We ran r2SCAN with HSE06 band edges on a substitutional strontium impurity at the silver site (SrAg) in rhombohedral AgBiSe2 (in the growth that favours it most) (remark: further charges may be stable) and found that its formation energy with the Fermi level at midgap is 0.49 eV.
We ran r2SCAN+rVV10 with HSE06 band edges on a substitutional europium impurity at the cadmium site (EuCd) in ordered Mg0.5Cd0.5Se (space group P-4m2, tetragonal) (in the growth that favours it most) and found that its formation energy at the VBM for charge state +1 is 0.36 eV and its formation energy at the VBM for charge state 0 is 1.17 eV.